First-principles data

compound, space group, system, method, computed band-gap energy [eV]
zinc-blende gallium bismuthide, F-43m, under 2 GPa pressure, rSCAN, 0.0